DFT results

| crystal | space group | case | functional | remark | result |
|---|---|---|---|---|---|
| ordered Ge<sub>0.4</sub>Sn<sub>0.6</sub> | R3m | - | DFT (r2SCAN) | - | formation energy 0.0 eV/atom |
| CaMgBa<sub>2</sub>Se<sub>4</sub> | P2/m | - | AM05 | doubtful | mean electron effective mass 0.42 m_e |
| ordered Sr<sub>1.5</sub>Ca<sub>0.5</sub>HgGe | P-4m2 | - | MACE-MPA-0 (machine-learned potential) | - | bulk modulus 33 GPa |
| BaSiN<sub>2</sub> | I-42d | (110)-plane biaxial strain: +1.6% | DFT-PBEsol | without LO-TO splitting | highest zone-center phonon frequency 960 cm-1 |